With r2SCAN+rVV10, we obtain for Si$_{Pb}$ in galena (PbS) a Si–S nearest-neighbour bond length for charge +2 of 2.13 angstrom and a Si dopant offset from the lattice site at q = +2 of 0.81 angstrom.
With DD-RSH-CAM, we obtain for Si$_{Se}$ in ordered GeSe$_{0.25}$S$_{0.75}$ (space group P$\bar{1}$) (atomically ordered alloy) a Si–S nearest-neighbour bond length for charge +4 of 2.18 angstrom, a Si dopant offset from the lattice site at q = +4 of 2.26 angstrom, a Si–S nearest-neighbour bond length for charge +2 of 2.24 angstrom, a Si dopant offset from the lattice site at q = +2 of 1.11 angstrom, a Si–S nearest-neighbour bond length for charge +1 of 2.27 angstrom and a Si dopant offset from the lattice site at q = +1 of 1.05 angstrom.